According to r²SCAN with spin-orbit coupling, defect chalcopyrite CdIn$_{2}$Te$_{4}$ has a fraction of the CBM spin texture along a single axis (r2SCAN) of 50 %, a CBM spin splitting (r2SCAN) of 2 meV, a r2SCAN spin splitting at the valence band maximum of 2 meV, a r²SCAN valence-band split-off gap Δ$_{so}$ of 0.802 eV and a r2SCAN Rashba coefficient α$_{R}$ at the CBM of 0.22 eV Å.
At the r²SCAN with spin-orbit coupling level, InHSeS (space group Cmc2$_{1}$, no. 36) shows a fraction of the CBM spin texture along a single axis (r2SCAN) of 77 %, a CBM spin splitting (r2SCAN) of 1 meV, a r2SCAN spin splitting at the valence band maximum of 0.000 meV, a linear spin-splitting coefficient at the conduction band minimum (r2SCAN) of 0.21 eV Å and a linear-in-k spin-splitting parameter of the valence band edge from r²SCAN of 0.03 eV Å.
At the r²SCAN with spin-orbit coupling level, Cs$_{4}$PbSe$_{3}$ (space group Amm2, no. 38) shows a fraction of the CBM spin texture along a single axis (r2SCAN) of 82 % and a valley splitting Δ$_{v}$ of the valence band edge at the r²SCAN level of 0.000 meV.
At the r²SCAN with spin-orbit coupling level, BaGaSiH (space group P3m1, no. 156) shows a fraction of the CBM spin texture along a single axis (r2SCAN) of 99 %, a CBM spin splitting (r2SCAN) of 5 meV, a r2SCAN spin splitting at the valence band maximum of 9 meV, a r2SCAN Rashba coefficient α$_{R}$ at the CBM of 0.31 eV Å and a valley splitting Δ$_{v}$ of the valence band edge at the r²SCAN level of 0.000 meV.
At the r²SCAN with spin-orbit coupling level, Ag$_{3}$TeI (space group R3, no. 146) shows a fraction of the CBM spin texture along a single axis (r2SCAN) of 50 %, a CBM spin splitting (r2SCAN) of 53 meV, a r2SCAN spin splitting at the valence band maximum of 235 meV, a r2SCAN Rashba coefficient α$_{R}$ at the CBM of 0.67 eV Å and a valley splitting Δ$_{v}$ of the valence band edge at the r²SCAN level of 0.000 meV.
According to r²SCAN with spin-orbit coupling, CsSbTe$_{2}$ (space group R3m, no. 160) has a fraction of the CBM spin texture along a single axis (r2SCAN) of 50 %, a CBM spin splitting (r2SCAN) of 0.000 meV, a r2SCAN spin splitting at the valence band maximum of 9 meV, a r2SCAN Rashba coefficient α$_{R}$ at the CBM of 0.07 eV Å and a valley splitting Δ$_{v}$ of the valence band edge at the r²SCAN level of 9 meV.
According to r²SCAN with spin-orbit coupling, Pb$_{3}$InS$_{3}$I (space group P3m1, no. 156) has a fraction of the CBM spin texture along a single axis (r2SCAN) of 100 %, a CBM spin splitting (r2SCAN) of 174 meV, a r2SCAN share of the spin texture along one axis near the VBM of 50 %, a r2SCAN spin splitting at the valence band maximum of 20 meV and a r2SCAN Rashba coefficient α$_{R}$ at the CBM of 2.04 eV Å.
At the r²SCAN with spin-orbit coupling level, Hg$_{2}$SiTe$_{4}$ (space group I$\bar{4}$, no. 82) shows a fraction of the CBM spin texture along a single axis (r2SCAN) of 50 %, a CBM spin splitting (r2SCAN) of 2 meV, a r2SCAN spin splitting at the valence band maximum of 1 meV, a r²SCAN valence-band split-off gap Δ$_{so}$ of 0.752 eV and a linear spin-splitting coefficient at the conduction band minimum (r2SCAN) of 0.31 eV Å.
At the r²SCAN with spin-orbit coupling level, Pb$_{2}$ZnTe$_{3}$ (space group R3m, no. 160) shows a fraction of the CBM spin texture along a single axis (r2SCAN) of 93 %, a CBM spin splitting (r2SCAN) of 88 meV, a r2SCAN share of the spin texture along one axis near the VBM of 50 %, a r2SCAN spin splitting at the valence band maximum of 264 meV and a linear spin-splitting coefficient at the conduction band minimum (r2SCAN) of 1.58 eV Å.
At the r²SCAN with spin-orbit coupling level, HfSeS$_{2}$ (space group Pm, no. 6) shows a fraction of the CBM spin texture along a single axis (r2SCAN) of 94 %, a CBM spin splitting (r2SCAN) of 4 meV, a r2SCAN share of the spin texture along one axis near the VBM of 99 %, a r2SCAN spin splitting at the valence band maximum of 62 meV and a r2SCAN Rashba coefficient α$_{R}$ at the CBM of 0.36 eV Å.
At the r²SCAN with spin-orbit coupling level, TlCuHgI$_{4}$ (space group I$\bar{4}$, no. 82) shows a fraction of the CBM spin texture along a single axis (r2SCAN) of 50 %, a CBM spin splitting (r2SCAN) of 6 meV, a r2SCAN share of the spin texture along one axis near the VBM of 50 %, a r2SCAN spin splitting at the valence band maximum of 55 meV and a r²SCAN valence-band split-off gap Δ$_{so}$ of 0.250 eV.
According to r²SCAN with spin-orbit coupling, CuHg$_{2}$S$_{2}$I (space group Cmc2$_{1}$, no. 36) has a fraction of the CBM spin texture along a single axis (r2SCAN) of 65 %, a CBM spin splitting (r2SCAN) of 0.000 meV, a r2SCAN share of the spin texture along one axis near the VBM of 67 %, a r2SCAN spin splitting at the valence band maximum of 4 meV and a r2SCAN Rashba coefficient α$_{R}$ at the CBM of 0.13 eV Å.